{"compound": "rhombohedral Tl5Si2", "space_group": "R-3m", "method": "r2SCAN", "net magnetic moment [μB per atom]": 0.00}
{"compound": "orthorhombic MgSi5", "space_group": "Cmcm", "method": "PBEsol", "volume [Å³ per atom]": 20.2}
{"compound": "rhombohedral NiBiO3", "space_group": "R3", "method": "HSE06", "volume [Å³ per atom]": 11.5}
{"compound": "Fe2Ni2PdAs4", "space_group": "P21/m", "method": "r2SCAN+rVV10", "net magnetic moment [μB per atom]": 0.00}
{"compound": "CoNi3Sn4", "space_group": "P-3m1", "method": "r2SCAN", "formation energy [eV per atom]": -0.11}
{"compound": "tetragonal AlRh5Sc2B2", "space_group": "P4/mbm", "method": "r2SCAN", "formation energy [eV per atom]": -1.01}
{"compound": "triclinic Al2Mn5K3Ge2O18", "space_group": "P1", "method": "r2SCAN", "formation energy [eV per atom]": -2.23}
{"compound": "BaAl2TeO6", "space_group": "Pc", "method": "r2SCAN", "net magnetic moment [μB per atom]": 0.00}
{"compound": "triclinic IrAl2O5", "space_group": "P-1", "method": "r2SCAN", "net magnetic moment [μB per atom]": 0.00}
{"compound": "tetragonal MnKSb", "space_group": "P4/nmm", "method": "HSE06", "calculated least direct gap [eV]": 1.77}
{"compound": "triclinic K3Si3N5", "space_group": "P-1", "method": "derived from DFT (r2SCAN)", "band gap of the r2SCAN run from which G0W0 starts [eV]": 2.79}
{"compound": "Cr6C", "space_group": "C2/m", "method": "r2SCAN", "remark": "the magnetic order is undecided", "net magnetic moment [μB per atom]": 0.07}
{"compound": "tetragonal ZnMn2", "space_group": "I4/mmm", "method": "r2SCAN", "density [g/cm³]": 6.80, "cohesive energy [eV/atom]": 2.74, "states at Fermi level [per eV per atom]": 0.629}
{"compound": "monoclinic SnCr6Ti6Ge5", "space_group": "P21/m", "method": "r2SCAN", "volume [Å³ per atom]": 15.7}
{"compound": "Cu2O2(SeO4)", "space_group": "C2", "method": "r2SCAN+rVV10", "density [g/cm³]": 5.07, "energy above competing phases [meV/atom]": 156, "cohesive energy [eV/atom]": 3.64, "states at Fermi level [per eV per atom]": 0.43}
{"compound": "cubic PbF3", "space_group": "Fm-3m", "method": "r2SCAN+rVV10", "largest atomic moment [μB]": 0.21, "magnetisation [T]": 0.22, "size of the spin polarisation at Fermi level [%]": 76, "lead of parallel spins over the best other order [meV per magnetic atom]": 18}